Simulation summary

Crystal & Space group & Theory & Mean atomic volume [Å³ per atom] \\
\hline
Gd2Ni2AlC & Immm & r2SCAN & 18 \\